Compound; Space group; System; Functional; Remark; Result
hexagonal La₂O₃; -; Si substitutional on La, net spin 0 μB at charge +1 and 1 μB at charge 0; HSE06; "one charge is never the lowest (negative U); depends on the cell's size; the host also self-traps holes; such values missed their lab check"; free-to-bound emission linewidth at 0 K (hole capture in charge state 0) 0.46 eV
4H-SiC; -; complex of a vacant Si site and an As substitutional on Si, on the hexagonal site of Si and the quasi-cubic site of Si, net spin 3 μB at charge 0 and 2 μB at charge -1, in a metastable form at charge -1; HISS; "the same atoms are lower as another defect; the spin is unsure; such values missed their lab check"; "0 K emission peak width (FWHM) for capture of a CBM electron by the 0 charge state 0.30 eV; free-to-bound emission linewidth at 0 K (hole capture in charge state -1) 0.40 eV"
ordered Hf₀.₅Zr₀.₅O₂; No. 7; complex of an interstitial H atom and a C substitutional on O, on the O site with 2 Hf + 1 Zr neighbours at a mean 2.11 Å, net spin 1 μB at charge +2 and 0 μB at charge +1, in a metastable form at charge +1; HSE06; "it has rearranged away from the named sites; one charge is never the lowest (negative U); the host also self-traps holes; such values missed their lab check"; free-to-bound emission linewidth at 0 K (hole capture in charge state +1) 0.54 eV
monoclinic HfO₂; No. 14; complex of an interstitial H atom and a W substitutional on Hf, net spin 0 μB at charge +3 and 1 μB at charge +2; HISS; "the pair isn't bound at some charges; the host also self-traps holes; such values missed their lab check"; free-to-bound emission linewidth at 0 K (hole capture in charge state +2) 0.55 eV
α-Al2O3; R-3c; Ge on Al's site next to a vacancy of O, net spin 0 μB at charge +3 and 1 μB at charge +2, in a metastable form at charge +3; HISS; "one charge is never the lowest (negative U); the pair isn't bound at some charges; such values missed their lab check"; "0 K emission peak width (FWHM) for capture of a CBM electron by the +3 charge state 0.73 eV; free-to-bound emission linewidth at 0 K (hole capture in charge state +2) 0.72 eV"
monoclinic ZrO₂; No. 14; Se substitutional on O, on the O site with 3 Zr neighbours at a mean 2.09 Å, net spin 0 μB at charge +2 and 1 μB at charge +1, in a metastable form at charge +2; HISS; "it has rearranged away from the named sites; one charge is never the lowest (negative U); such values missed their lab check"; 0 K emission peak width (FWHM) for capture of a CBM electron by the +2 charge state 0.56 eV
Si; -; complex of an interstitial F atom and Pt at a substitutional site, net spin 0 μB at charge +1 and 1 μB at charge 0, in a metastable form at charge 0; DD-r2SCAN; "it has rearranged away from the named sites; such values missed their lab check"; "0 K emission peak width (FWHM) for capture of a CBM electron by the +1 charge state 0.08 eV; free-to-bound emission linewidth at 0 K (hole capture in charge state 0) 0.08 eV"
GaP; -; Nb substitutional on Ga, net spin 1 μB at charge +1 and 2 μB at charge 0; HISS; such values missed their lab check; "0 K emission peak width (FWHM) for capture of a CBM electron by the +1 charge state 0.16 eV; free-to-bound emission linewidth at 0 K (hole capture in charge state 0) 0.15 eV"
α-quartz GeO₂; No. 152; Al substitutional on Ge, net spin 1 μB at charge 0 and 0 μB at charge -1; HSE06; such values missed their lab check; "0 K emission peak width (FWHM) for capture of a CBM electron by the 0 charge state 0.60 eV; free-to-bound emission linewidth at 0 K (hole capture in charge state -1) 0.42 eV"
monoclinic Ga₂O₃; -; Se substitutional on O, on the O site with 3 Ga neighbours at a mean 1.91 Å, net spin 1 μB at charge +1 and 0 μB at charge 0; r2SCAN; "one charge is never the lowest (negative U); such values missed their lab check"; 0 K emission peak width (FWHM) for capture of a CBM electron by the +1 charge state 0.47 eV
AlN; -; Pd substitutional on Al, net spin 2 μB at charge -1 and 1 μB at charge -2; HISS; such values missed their lab check; "0 K emission peak width (FWHM) for capture of a CBM electron by the -1 charge state 0.51 eV; free-to-bound emission linewidth at 0 K (hole capture in charge state -2) 0.51 eV"
ZnO; -; complex of a vacant Zn site and an In substitutional on Zn, net spin 1 μB at charge 0 and 0 μB at charge -1; DD-r2SCAN; such values missed their lab check; 0 K emission peak width (FWHM) for capture of a CBM electron by the 0 charge state 0.47 eV